Computed values

When Th3Co2Si3 [Cmcm] is calculated with r2SCAN, for its lowest face, the specific surface energy is 1.10 J/m² and the work function Φ is 3.10 eV.

We ran r2SCAN, for its lowest face on scandium zinc sulfide (Sc4ZnS2) [Cmcm] and found that its specific surface energy is 0.95 J/m² and its work function Φ is 3.38 eV.

When lithium zinc tungsten oxide (Li2Zn2W2O9) [P-3c1] is calculated with r2SCAN, for its lowest face, the specific surface energy is 0.37 J/m² and the ionisation energy (IE) for this crystal face is 6.02 eV.

When zirconium tantalum carbide (Zr3Ta2C5) [R-3m] is calculated with r2SCAN, for its lowest face, the specific surface energy is 1.63 J/m² and the work function Φ is 3.43 eV.